Q: What does PBEsol give for tetragonal ScNi2Al2(100) (P4/nmm) (thickness t = 3.8 Å)?
A: The specific surface energy is 1.59 J/m2.

Task: estimate the optB88-vdW result for tetragonal VW2Si6(110) (I4/mmm) (thickness t = 9.0 Å) (remark: doubtful: it includes the strain energy of another functional's geometry).
Answer: specific surface energy 2.32 J/m2

Q: What does PBEsol give for tetragonal Fe5Ir(101) (P4/mmm) (thickness t = 10.7 Å)?
A: The specific surface energy is 2.92 J/m2.

Task: estimate the PBEsol result for tetragonal V5RhPt4(110) (P4/mmm) (thickness t = 5.7 Å).
Answer: specific surface energy 2.94 J/m2

Q: What does HSE06 give for monoclinic KICl2(001) (C2/c) (thickness t = 4.3 Å)?
A: The specific surface energy is 0.06 J/m2.

Task: estimate the r²SCAN+rVV10 result for orthorhombic Sc2Ga3AlN6(010) (Cmmm) (thickness t = 19.2 Å) (remark: doubtful: it includes the strain energy of another functional's geometry).
Answer: specific surface energy 1.17 J/m2

Task: estimate the PET-OMat-S (machine-learned potential) result for trigonal MgZn2N2(10-11) (P-3m1) (thickness t = 12.8 Å).
Answer: specific surface energy 0.88 J/m2

Q: What does PET-OMat-S (machine-learned potential) give for monoclinic CoCr2Se4(001) (C2/m) (thickness t = 10.9 Å) (remark: doubtful: the cells may differ in a second way, such as a distortion that only some of them made, so their differences needn't come from the stated change)?
A: The specific surface energy is 1.04 J/m2.

Q: What does vdW-DF2 give for cubic MgIrRhAl(110) (F-43m) (thickness t = 10.7 Å)?
A: The specific surface energy is 1.56 J/m2.

Q: What does r²SCAN give for tetragonal TaSiP(100) (P4/nmm) (thickness t = 10.2 Å)?
A: The specific surface energy is 2.12 J/m2.

Q: What does MACE-MPA-0 (machine-learned potential) give for tetragonal UCoP2(100) (P4/nmm) (thickness t = 3.6 Å)?
A: The specific surface energy is 1.37 J/m2.

Task: estimate the PET-OMat-S (machine-learned potential) result for tetragonal ZrNbN(110) (P4/nmm) (thickness t = 9.3 Å).
Answer: specific surface energy 1.57 J/m2